| formula | space group | system | method | remark | result |
|---|---|---|---|---|---|
| SnGe₄Si₇ | Cm | -3% (010) biaxial strain, out-of-plane dimension fixed | r2SCAN | doubtful: the gap is so narrow that the bands may be crossed or inverted | calculated Eg (direct) 0.251 eV |
| Ge2Si7C | Imm2 | - | HSE06 | - | calculated Eg (direct) 0.500 eV |
| HfSiO₄ | F4̄3m | - | evGW0@r²SCAN | - | calculated Eg (direct) 7.436 eV |
| lithium calcium chloride (LiCaCl₃) | Cmc2₁ | strained +3.38% in shear between [001] and [010] | HSE06+D3 | - | calculated Eg (direct) 6.889 eV; strain energy 1.187 meV/atom; τ_shear 0.496 GPa |